Computed values

| Formula | System | Theory | Remark | Vertical transition level for charge +2 to +1 above the VBM of 4H-SiC [eV] | Ionic relaxation energy in charge state +1 after a vertical transition from charge state +2 [eV] | Vertical transition level for charge +1 to +2 above the VBM of 4H-SiC [eV] | Ionic relaxation energy in charge state +2 after a vertical transition from charge state +1 [eV] | Total mass-weighted displacement, +2/+1 [amu^½ Å] |
|---|---|---|---|---|---|---|---|---|
| interstitial C near the SiO<sub>2</sub>/4H-SiC interfaces on both polar faces (model 3) | 3.6 Å into the 4H-SiC from interface 2, the C face, (000-1), of 4H-SiC against SiO2, bonded to 1 C + 3 Si at charge +2, bonded to 1 C + 3 Si at charge -2 | HSE06 | one site in one model; this method missed its lab check | 1.42 | 0.60 | 0.15 | 0.67 | 1.4 |